formula  case  functional  remark  average Born effective charge of Li along the a axis [e]  bb component of the Born effective charge tensor averaged over Li sites [e]  site-averaged BEC of Li along c [e]  average Born effective charge of Zr along the a axis [e]  bb component of the Born effective charge tensor averaged over Zr sites [e]  site-averaged BEC of Zr along c [e]
perovskite-type SrZrO₃ co-doped on the Sr sublattice with 1 La and 1 Li per 8 formula units  unstressed, most stable arrangement identified, Pm space group, pseudo-cubic notation with a ≤ b ≤ c  PBEsol on r2SCAN+rVV10 geometries  not checked against measurements  1.26  1.17  1.05  5.91  5.86  5.79